Calculated properties

r²SCAN+rVV10 gives the tin rhenium fluoride SnReF8 [P4/mmm, tetragonal] a largest atomic moment of 1.34 μB, a magnetisation of 0.00 T and a lead of parallel spins over the best other order of -155 meV per magnetic atom.
HSE06 hybrid DFT predicts that Li5CuF6 [C2/m] has a calculated band gap of 4.25 eV.